Computed values

At the r²SCAN on HSE06 geometries level, the nitrogen-magnesium pair (NO–MgHf) in hafnium oxide HfO2 [Pca21] (charge +2, spin 1/2, on the O site with 3 Hf at a mean 2.10 Å, about C1 symmetry, nucleus: O with 1 N at 1.34 Å, 1 Mg at 2.09 Å and 2 Hf at 2.39 to 2.83 Å, 1.34 Å from the atom with the most spin) (remark: the electron may be partly the host's own; in a test radical the isotropic part was over 25% off the all-electron value) shows a ¹⁷O hyperfine coupling (Axx + Ayy + Azz)/3 of -31.5 MHz and an anisotropic ¹⁷O hyperfine coupling constant b (A∥ = a + 2b) of -36.0 MHz.
At the DD-PBE0 on HSE06 geometries level, the vacancy-zinc pair (VO–ZnAl) in corundum (Al2O3) (charge +2, spin 1/2, about C1 symmetry, nucleus: O with 4 Al at 1.86 to 1.98 Å, 2.69 Å from the atom with the most spin, mean of 2 alike) shows a ¹⁷O hyperfine coupling (Axx + Ayy + Azz)/3 of -2.95 MHz, an anisotropic ¹⁷O hyperfine coupling constant b (A∥ = a + 2b) of -3.66 MHz, a ¹⁷O CQ of 1.96 MHz and a ∫(ρ↑ − ρ↓) dV over the atom's Voronoi cell of 0.020 electrons.
According to r²SCAN on HSE06 geometries, Mg on Zr's site next to a vacancy of O in monoclinic ZrO2 [P21/c] (charge -1, spin 1/2, on the O site with 3 Zr at a mean 2.09 Å, about C1 symmetry, nucleus: O with 2 Zr at 2.00 to 2.03 Å and 1 Mg at 2.13 Å, 3.62 Å from the atom with the most spin) (remark: in a test radical the isotropic part was over 25% off the all-electron value) has a ¹⁷O hyperfine coupling (Axx + Ayy + Azz)/3 of -12.0 MHz and an anisotropic ¹⁷O hyperfine coupling constant b (A∥ = a + 2b) of -2.12 MHz.
At the DD-PBE0 on HSE06 geometries level, hafnium-site gold (AuHf) in hafnium zirconium oxide HfZrO4 [Pc] (polar orthorhombic phase, Hf and Zr in alternate (001) planes, charge -2, spin 1/2, about C1 symmetry, nucleus: O with 1 Hf at 2.01 Å, 1 Zr at 2.10 Å and 1 Au at 2.16 Å, 2.16 Å from the atom with the most spin) shows a ¹⁷O hyperfine coupling (Axx + Ayy + Azz)/3 of -69.4 MHz, an anisotropic ¹⁷O hyperfine coupling constant b (A∥ = a + 2b) of -18.7 MHz, a ¹⁷O CQ of -4.13 MHz and a ∫(ρ↑ − ρ↓) dV over the atom's Voronoi cell of 0.115 electrons.